First-principles data

The (110) facet of Pt4NiAg (#123) (7.8 Å film) was studied in DFT (r2SCAN), where its net spin moment equals 0.29 Bohr magnetons per atom.